Simulation summary

We ran r2SCAN+rVV10 on MoO2Cl2 adsorbed on 1 ML H(fcc)/Ru(0001) (1.01 nm² supercell) and found that its shortest distance from the molecule's O to the surface's Ru is 3.35 Å and its q_Bader of the adsorbed molecule is -0.05 e.